Simulation summary

According to r2SCAN meta-GGA, Fe4 Ni1 Ti5 [P4/mmm] has an orbital-resolved DOS at EF for Ti 3d (eV⁻¹ per Ti atom) of 0.39, an orbital-resolved DOS at EF for Fe 3d (eV⁻¹ per Fe atom) of 0.38 and an orbital-resolved DOS at EF for Ni 3d (eV⁻¹ per Ni atom) of 0.47. At the r2SCAN meta-GGA level, Co1 Mg3 Sc4 [P4/mmm] shows an orbital-resolved DOS at EF for Sc 3d (eV⁻¹ per Sc atom) of 0.81 and an orbital-resolved DOS at EF for Co 3d (eV⁻¹ per Co atom) of 0.14.